Computed values

h-BN, Mg_B–Mg_B, at the measured lattice, charge -2 / DFT (r2SCAN) (remark: such values missed their lab check, which had only other elements) / initial-state B 1s binding-energy shift from the perfect crystal (one atom 2.0 Å from the defect's centre): -1.78 eV / initial-state B 1s binding-energy shift from the perfect crystal (one atom 2.5 Å from the defect's centre): -1.46 eV / initial-state B 1s binding-energy shift from the perfect crystal (one atom 2.8 Å from the defect's centre, the lower in value of 2 sorts there): -2.88 eV / initial-state B 1s binding-energy shift from the perfect crystal (one atom 2.8 Å from the defect's centre, the higher in value of 2 sorts there): -2.07 eV / initial-state B 1s binding-energy shift from the perfect crystal (one atom 3.3 Å from the defect's centre): -1.80 eV / initial-state B 1s binding-energy shift from the perfect crystal (one atom 3.4 Å from the defect's centre): -1.88 eV
H_i near Al2O3/In-terminated InAs(001), 4.5 Å into the amorphous Al2O3 from interface 2, the lower cation-terminated (001) face of InAs against Al2O3, bonded to 1 O at charge +1, bonded to 2 Al at charge -1, Fermi level at the VBM of InAs, against H2 molecules / HISS (remark: one site in one model; includes a wider rearrangement of the stack; not converged with the cell's size; not checked against measurements) / formation energy (charge +1): -1.69 eV